Compound & Case & Functional & Remark & Result \\
\hline
e + Ga(SiCl3)Cl2 → SiCl3 + GaCl2+ + 2e (dissociative ionization, gas phase) & - & CCSD(T)//ωB97X-D3(BJ) & not checked against measurements & thermochemical threshold energy at 0 K 11.04 eV \\
Ti(0001) with 3.4×10¹⁴ Cl/cm² on its terrace & etch step *TiCl2 + *Cl → TiCl3(g) (the Ti is an adatom, and takes Cl from the terrace), 1.19 nm^2 surface supercell & rev-vdW-DF2//r²SCAN+rVV10 & not checked against measurements; its electronic state is in doubt; r2SCAN+rVV10's magnetism here may be an artefact & reaction energy (to the adsorbed products, before desorption) 0.50 eV; reaction energy (to the adsorbed product in its lowest form found) 0.34 eV \\